Calculated properties

Within r²SCAN, a (102) slab of YMoC2 (Pnma) is found to have a surface formation energy of 1.80 J/m2.

Within r²SCAN, a (111) slab of L12 Cu3Al is found to have a surface formation energy of 1.47 J/m2.

A (10-11) slab of YNi2 (P6/mmm) was studied in r²SCAN, where its surface formation energy equals 1.45 J/m2.

Within r²SCAN, the (01-12) surface of Ta2GaC (R3m) is found to have a surface formation energy of 2.16 J/m2.